DFT results

HSE06 (relaxed in HSE06) predicts that interstitial O in amorphous InGaZnO4 of low density (5.24 g/cm³) (mean over sites) (remark: a learned potential made the glass; not checked against measurements, and a related check on crystals missed; the RPA puts such levels lower in energy) has a transition level below conduction band (0/-2) of 1.11 eV.